Simulation summary

PBE0-D3(BJ)//ωB97X-D3(BJ) predicts that the gas-phase dissociative ionization e⁻ + GeMeF2 → GeMeF⁺ + F + 2 e⁻ (remark: not checked against measurements) has a thermodynamic threshold (T = 0 K) of 12.78 eV.
ωB97M-V//ωB97X-D3(BJ) predicts that the gas-phase ion-pair formation e⁻ + WOCl4(SMe2) → WOCl3(SMe2)⁺ + Cl⁻ + e⁻ (remark: not checked against measurements) has a thermodynamic threshold (T = 0 K) of 6.46 eV.
PBE0-D3(BJ)//ωB97X-D3(BJ) gives the gas-phase dissociative ionization e⁻ + GeCl2(NMe2)2 → GeCl2(NMe2)⁺ + NMe2 + 2 e⁻ (remark: not checked against measurements) a thermodynamic threshold (T = 0 K) of 10.23 eV.
PBE0-D3(BJ)//ωB97X-D3(BJ) predicts that the gas-phase ion-pair formation e⁻ + RhCp2 → RhCp⁺ + Cp⁻ + e⁻ (remark: not checked against measurements) has a thermodynamic threshold (T = 0 K) of 8.53 eV.
ωB97M-V//ωB97X-D3(BJ) gives the Mo(O)H + O⁻ channel of DEA to gaseous MoO₂H (remark: not checked against measurements; unsure, as CCSD(T) disagrees) a thermodynamic threshold (T = 0 K) of 4.81 eV.
ωB97M-V//ωB97X-D3(BJ) predicts that the gas-phase dissociative ionization e⁻ + CaMe → Ca⁺ + CH3 + 2 e⁻ (remark: not checked against measurements) has a thermodynamic threshold (T = 0 K) of 7.54 eV.
PBE0-D3(BJ)//ωB97X-D3(BJ) predicts that the gas-phase ion-pair dissociation e⁻ + CHClI₂ → CHI₂⁺ + Cl⁻ + e⁻ (remark: not checked against measurements) has a thermodynamic threshold (T = 0 K) of 7.35 eV.
CCSD(T)//ωB97X-D3(BJ) predicts that the gas-phase dissociative ionization e⁻ + WO(NMe2) → WO + NMe2⁺ + 2 e⁻ (remark: not checked against measurements; a ground state's spin is unsure; the ion is taken intact, though it has a lower isomer) has a thermodynamic threshold (T = 0 K) of 12.39 eV.
B2GP-PLYP-D3(BJ)//ωB97X-D3(BJ) predicts that the gas-phase dissociative electron attachment e⁻ + MgCl(OiPr) → MgCl + OiPr⁻ (remark: not checked against measurements) has a thermodynamic threshold (T = 0 K) of 2.34 eV.
r2SCAN-D4//ωB97X-D3(BJ) predicts that dissociative electron ionisation of an isolated SiOF₂ molecule into SiF₂⁺, atomic oxygen and 2 outgoing electrons (remark: not checked against measurements) has a thermodynamic threshold (T = 0 K) of 15.86 eV.
PBE0-D3(BJ)//ωB97X-D3(BJ) predicts that dissociative electron attachment to gas-phase AlH₂(OH) producing AlH₂⁻ and OH (remark: not checked against measurements) has a thermodynamic threshold (T = 0 K) of 4.30 eV.
r2SCAN-D4//ωB97X-D3(BJ) gives dissociative electron attachment to gas-phase NbO(OH)₃ yielding Nb(OH)₃⁻ + O (remark: not checked against measurements) a thermodynamic threshold (T = 0 K) of 7.69 eV.
PBE0-D3(BJ)//ωB97X-D3(BJ) predicts that the GeF₃ + Cl⁻ channel of DEA to gaseous GeF₃Cl (remark: not checked against measurements) has a thermodynamic threshold (T = 0 K) of 0.41 eV.
ωB97M-V//ωB97X-D3(BJ) gives the gas-phase ion-pair dissociation e⁻ + SiOI₂ → SiI₂⁺ + O⁻ + e⁻ (remark: not checked against measurements) a thermodynamic threshold (T = 0 K) of 12.70 eV.
B2GP-PLYP-D3(BJ)//ωB97X-D3(BJ) gives the gas-phase dissociative electron attachment e⁻ + GaMe3(OH2) → GaMe3⁻ + H2O (remark: not checked against measurements) a thermodynamic threshold (T = 0 K) of 0.56 eV.
B2GP-PLYP-D3(BJ)//ωB97X-D3(BJ) predicts that dissociative electron attachment to gas-phase ZrF₄(CO) yielding ZrF₃(CO)⁻ + F (remark: not checked against measurements) has a thermodynamic threshold (T = 0 K) of 4.87 eV.
ωB97M-V//ωB97X-D3(BJ) predicts that the ionizing electron–As(OH) collision yielding OH⁺ + As + 2e in the gas phase (remark: not checked against measurements) has a thermodynamic threshold (T = 0 K) of 16.21 eV.
CCSD(T)//ωB97X-D3(BJ) predicts that the gas-phase dissociative electron attachment e⁻ + SiF(OMe) → SiF⁻ + OCH3 (remark: not checked against measurements) has a thermodynamic threshold (T = 0 K) of 4.19 eV.
PBE0-D3(BJ)//ωB97X-D3(BJ) predicts that the gas-phase dissociative electron attachment e⁻ + BH2(NMe2) → BH2⁻ + NMe2 (remark: not checked against measurements; a ground state's spin is unsure) has a thermodynamic threshold (T = 0 K) of 5.11 eV.
B2GP-PLYP-D3(BJ)//ωB97X-D3(BJ) predicts that the Al(NH₂) + H⁻ channel of DEA to gaseous AlH(NH₂) (remark: not checked against measurements) has a thermodynamic threshold (T = 0 K) of 1.23 eV.
r2SCAN-D4//ωB97X-D3(BJ) predicts that the gas-phase dissociative electron attachment e⁻ + S(OH)(OEt) → S(OEt) + OH⁻ (remark: not checked against measurements) has a thermodynamic threshold (T = 0 K) of 1.38 eV.
B2GP-PLYP-D3(BJ)//ωB97X-D3(BJ) predicts that dissociative electron attachment to gas-phase PtCl(CO)₂ producing PtCl(CO)⁻ and CO (remark: not checked against measurements) has a thermodynamic threshold (T = 0 K) of -2.72 eV.
CCSD(T)//ωB97X-D3(BJ) predicts that the gas-phase ion-pair formation e⁻ + Pd(allyl)(NH2) → Pd(NH2)⁻ + allyl⁺ + e⁻ (remark: not checked against measurements) has a thermodynamic threshold (T = 0 K) of 9.75 eV.
ωB97M-V//ωB97X-D3(BJ) gives dissociative electron ionisation of an isolated AlHF molecule into AlF⁺, atomic hydrogen and 2 outgoing electrons (remark: not checked against measurements) a thermodynamic threshold (T = 0 K) of 10.98 eV.
ωB97M-V//ωB97X-D3(BJ) predicts that the gas-phase dissociative electron attachment e⁻ + Ta(NtBu)(OH)3 → Ta(OH)3⁻ + NtBu (remark: not checked against measurements) has a thermodynamic threshold (T = 0 K) of 5.85 eV.
PBE0-D3(BJ)//ωB97X-D3(BJ) predicts that the gas-phase dissociative electron attachment e⁻ + ZrCl3(OAc) → ZrCl2(OAc) + Cl⁻ (remark: not checked against measurements) has a thermodynamic threshold (T = 0 K) of 1.15 eV.
B2GP-PLYP-D3(BJ)//ωB97X-D3(BJ) gives dissociative electron attachment to gas-phase PtO(OH)₂ producing PtO(OH)⁻ and OH (remark: not checked against measurements) a thermodynamic threshold (T = 0 K) of -0.33 eV.
PBE0-D3(BJ)//ωB97X-D3(BJ) gives the gas-phase ion-pair formation e⁻ + RhH(chd) → Rh(chd)⁺ + H⁻ + e⁻ (chd: 1,3-cyclohexadiene) (remark: not checked against measurements) a thermodynamic threshold (T = 0 K) of 8.09 eV.
B2GP-PLYP-D3(BJ)//ωB97X-D3(BJ) predicts that dissociative electron attachment to gas-phase MoHCl₃ yielding MoCl₃⁻ + H (remark: not checked against measurements) has a thermodynamic threshold (T = 0 K) of -0.02 eV.
PBE0-D3(BJ)//ωB97X-D3(BJ) gives the reaction MoBr(CO)₄(g) + e⁻ → MoBr(CO)₃⁺(g) + CO(g) + 2e⁻ (remark: not checked against measurements) a thermodynamic threshold (T = 0 K) of 9.54 eV.
PBE0-D3(BJ)//ωB97X-D3(BJ) predicts that the Ta(NH₂)₃ + O⁻ channel of DEA to gaseous TaO(NH₂)₃ (remark: not checked against measurements) has a thermodynamic threshold (T = 0 K) of 6.97 eV.
r2SCAN-D4//ωB97X-D3(BJ) gives the electron-impact fragmentation of NbCl₅(PH₃) gas into the anion NbCl₅⁻ and the cation PH₃⁺ (remark: not checked against measurements) a thermodynamic threshold (T = 0 K) of 7.24 eV.